First-principles data

- Ni₂CoWMoSi₄ in C2, no. 5, C2 order with 0% unlike pairs: HSE06 theoretical bandgap 0.00 eV